AlCuRh<sub>2</sub> (No. 99) by r2SCAN+rVV10 -> volume 13.0 Å³/atom
LN-type zinc metastannate, uniaxially strained by +3% along [1-100] by LDA -> energy relative to the unstrained cell 6.828 meV/atom, uniaxial stress, positive in tension 6.718 GPa
AlAs (P42/mnm), -3.6% uniaxial strain along [110] by PET-OMat-S (machine-learned potential) -> energy relative to the unstrained cell 6.866 meV/atom, uniaxial stress, positive in tension -2.327 GPa
PdNa<sub>2</sub>O<sub>2</sub> (No. 36) by PBEsol (remark: doubtful) -> hole mass (harmonic mean over directions) 2.683 m_e
AlBN<sub>2</sub> (No. 6), under 5 GPa pressure by r2SCAN+rVV10 -> lowest optical phonon at the zone centre (negative if imaginary) 293.6 cm⁻¹, mean lattice thermal conductivity at 300 K 83.03 W/(m K), mean lattice thermal conductivity at 300 K with a single isotope of each element 84.07 W/(m K)
V2Pd (Fmmm) by WC (remark: doubtful: it includes the strain energy of another functional's geometry) -> energy relative to the P4/nmm structure 26.74 meV/atom
Al<sub>3</sub>Co (No. 194) by HSE06 -> elastic constant C33 314.9 GPa, elastic constant C44 71.53 GPa, Poisson's ratio (Hill average) 0.274, longitudinal speed of sound in a polycrystal 7.571 km/s, transverse speed of sound in a polycrystal 4.227 km/s, elastic Debye temperature 586.6 K
AlZn<sub>4</sub>Cu<sub>2</sub>Si (No. 187) by PBEsol -> calculated band gap 0.00 eV
GaCo<sub>4</sub>Y (No. 216) by HSE06 (remark: without LO-TO splitting) -> highest zone-center phonon frequency 307 cm-1
Ta<sub>3</sub>As<sub>5</sub> (No. 63) by HSE06 (remark: doubtful: this method may have relaxed the cell to another structure than the given one) -> density of states within about 0.4 eV of the Fermi level 0.421 states/eV per atom
Heusler NbCo2Al (Fm-3m), +1.6% biaxial strain in the (001) plane, other dimensions held by MACE-MPA-0 (machine-learned potential) -> lowest optical phonon at the zone centre (negative if imaginary) 134.3 cm⁻¹
Fr2YInI6 (Fm-3m) by HSE06 -> formation energy -1.49 eV/atom